Calculations on an O atom (bonded to 4 In; 2.99 Å from the defect) at an O vacancy (charge +2; the missing O was bonded to 4 In and 1 Zn; nearest metals Zn at 2.3 Å, In at 2.4 Å, In at 2.4 Å, In at 2.5 Å and In at 2.8 Å) in amorphous oxide of In and Zn in the atomic ratio 2:1 with r²SCAN (remark: not checked against measurements; a learned potential made the glass; includes a lasting rearrangement of the glass; without the cell's charged background, about 0.2 eV higher per unit of positive charge; with the core hole its sign may differ) yield an initial-state O 1s binding-energy shift (relative to its element's mean in the defect-free film) of 0.51 eV and an initial-state O 1s binding-energy shift (relative to the same atom without the defect) of 0.08 eV.

Calculations on CH$_{3}$OH on Ru(0001) with 0.6 p-cymene nm⁻² preadsorbed (1.59 nm² cell, cymene: p-cymene) with rev-vdW-DF2 (remark: this method missed its lab check on clean surfaces; the clean surface's cell may differ in width) yield a change in adsorption energy from the clean surface (positive if weaker) of 0.08 eV.

With r2SCAN on HSE06 geometries, we obtain for interstitial Co in zinc blende Si$_{0.5}$Ge$_{0.5}$ (an ordered alloy, charge 0, spin 3/2, about Td symmetry, nucleus: Ge with 4 Si at 2.40 to 2.43 Å and 1 Co at 2.80 Å, 2.8 Å from the atom with the most spin, mean of 6 alike) a net spin on the atom (in its Voronoi cell) of 0.002 electrons.

Calculations on the gas-phase dissociative ionization e⁻ + Co(CO)(NO)(thf) → Co(NO)(thf) + CO⁺ + 2 e⁻ (thf: tetrahydrofuran) with B2GP-PLYP-D3(BJ)//ωB97X-D3(BJ) (remark: not checked against measurements) yield a thermochemical threshold energy at 0 K of 15.11 eV.

Calculations on the band of the symmetric C-H stretch of CH3 bonded to C (one mode per cell) at the reacting site after the step O-SiMe3* + ZnEt2 → O-ZnEt* + SiMe3Et (earlier: SiMe3(NMe2) binds at O-H and loses NMe2 as HNMe2) on hydroxylated α-Al2O3(0001), with 15.3 bridging OH per nm² (1.4 nm² cell) with GGA-PBEsol (remark: such values missed their lab check in r2SCAN+rVV10; another conformer than in r2SCAN+rVV10; the product may have lower forms) yield a harmonic wavenumber of 2918 cm-1.

With transition-state theory on RPBE with r2SCAN+rVV10's prefactor, we obtain for an isolated Ni adatom at a close-packed step edge of Au(100) (remark: the same calculation in r2SCAN+rVV10 missed its lab check on barriers) a rate per path of hopping on the terrace (25 °C) of 0.0029 s⁻¹, a rate per path of hopping on the terrace (100 °C) of 3.3 s⁻¹, a rate per path of hopping on the terrace (250 °C) of 9900 s⁻¹ and a rate per path of hopping on the terrace (400 °C) of 850000 s⁻¹.

Calculations on the reaction Si-O + H2S → Si-SH + H-O of one molecule with one Si-O bond in La$_{2}$Si$_{2}$O$_{7}$ glass (at one typical bond) with r2SCAN+rVV10 (remark: barely checked against measurements; a learned potential made the glass; probably about 0.2 eV too low, to judge by coupled cluster on molecules; the search is unsure in glasses with a metal; many such bonds gave no path; a higher saddle may lie on the way; includes the molecule's move from another atom, where it may react more easily) yield an activation barrier (from the molecule's lowest state beside the bond) of 1.01 eV.

With CCSD(T)//ωB97X-D3(BJ), we obtain for the gas-phase dissociative electron attachment e⁻ + Sc(NMe2)2(OH) → Sc(NMe2)(OH) + NMe2⁻ (remark: not checked against measurements) a thermochemical threshold energy at 0 K of 3.36 eV.